Simulation summary

With r2SCAN meta-GGA, we obtain for neutral Vac$_\text{As}$ (site 6 of 7) in monoclinic Ga$_4$B$_3$As$_7$ (Cm) (42-atom supercell) an average nearest-neighbor outward relaxation at the defect site of -0.623 Å and a largest displacement magnitude among host-lattice atoms of 2.542 Å.

With RS-DDH, we obtain for neutral Vac$_\text{O}$ (site 1 of 2) in monoclinic Cd$_2$OS (Cm) (32-atom supercell) a calculated largest gap near E$_F$ of 2.040 eV and a calculated energy gap between occupied and unoccupied states of 2.040 eV.

Calculations on tetragonal Sr$_2$MnCu$_3$As$_4$ (P$\bar{4}$m2) with HSE12s (remark: not the ground state) yield a DOS near E$_F$ (about ±0.4 eV) of 0.122 states/eV per atom, a spin polarization near E$_F$ of 20.00 % and a highest spin magnetic moment among all atomic sites of 4.575 μB.

Calculations on the (100) surface of LaPtGa3 (I4mm) (4.3 Å film) with HSE06 hybrid DFT yield a DOS near E$_F$ (about ±0.2 eV) of 0.692 states/eV per atom.

With r²SCAN+SOC, we obtain for tetragonal La$_2$AgCu(110) (P4/mmm) (film thickness 7.9 Å) a DOS near E$_F$ (about ±0.2 eV) of 1.033 states/eV per atom.

Calculations on Sc$_\text{Ba}$ in tetragonal BaO$_2$ (I4/mmm) (x_Sc = 12.5%) with rVV10 yield a total magnetization of the cell of 0.999 μB and a highest spin magnetic moment among all atomic sites of 0.509 μB.

With r2SCAN meta-GGA, we obtain for rhombohedral Hf$_2$TiVN$_4$(11$\bar{2}$0) (R$\bar{3}$m) (film thickness 6.2 Å) a surface energy γ of 2.84 J/m2.

With M06-SX, we obtain for a neutral O vacancy in CoPbO6At (P312) (27-atom cell) a calculated energy gap between occupied and unoccupied states of 1.311 eV.

Calculations on rhombohedral Sc$_4$Ru$_2$NiGa (R$\bar{3}$m) with vdW-DF3-opt1 yield a DOS near E$_F$ (about ±0.4 eV) of 0.568 states/eV per atom.

With HSE06 hybrid DFT, we obtain for monoclinic Ti$_3$Mo$_2$C$_5$ (C2/m) a ΔH$_f$ of -0.64 eV/atom.

Calculations on the (100) surface of VCoGe (Pnma) (11.9 Å film) with r²SCAN+rVV10 yield a DOS near E$_F$ (about ±0.2 eV) of 0.597 states/eV per atom.

Calculations on Si2OSe3 (C2/m) with PBEsol0 yield a calculated band gap of 3.71 eV.

With DFT-LDA, we obtain for hexagonal Ga$_3$Bi (P6$_3$/mmc) (remark: doubtful) a DOS near E$_F$ (about ±0.2 eV) of 0.400 states/eV per atom.

With DFT (PBEsol), we obtain for hexagonal LaC$_8$ (P6/mmm) a minimum optical phonon frequency ω$_{min}$ at the Γ point (imaginary modes negative) of 124.5 1/cm.

Calculations on the (101) surface of Zr5NiZn4 (P4/mmm) (9.6 Å film) with r²SCAN+rVV10 yield a DOS near E$_F$ (about ±0.2 eV) of 0.831 states/eV per atom.

With HSE12+SOC, we obtain for Ti2NbB4 (Immm) a DOS near E$_F$ (about ±0.2 eV) of 0.202 states/eV per atom.